Calculated properties

## amorphous GaZnO_x (Ga/Zn = 5/1), Ga atom (bonded to 4 O; 3.96 Å from the defect) at interstitial H (charge -1; as H on metal; nearest metals Ga at 1.5 Å, Zn at 2.0 Å, Ga at 3.0 Å, Ga at 3.3 Å and Ga at 3.3 Å)
r2SCAN results
remark: not checked against measurements; a learned potential made the glass; usually not the lowest form at this charge; includes a lasting rearrangement of the glass; without the cell's charged background, about 0.2 eV higher per unit of positive charge; with the core hole its sign may differ
initial-state Ga 1s core-level binding energy shift relative to the Ga average in the defect-free film: 0.02 eV
Ga 1s binding energy shift without final-state effects, relative to the same atom in the absence of the defect: 0.15 eV